First-principles data

r²SCAN predicts that K3SrP2O8 (C2/m) has a V/N of 15.6 A^3/atom.

r²SCAN gives Mn2Ca11N10 (Cm) a V/N of 17.6 A^3/atom.

r²SCAN gives MnCu8Zn6 (R-3) a V/N of 12.7 A^3/atom.

r2SCAN+U gives Mn4OF6 (P4_2/nmc) a V/N of 12.0 A^3/atom.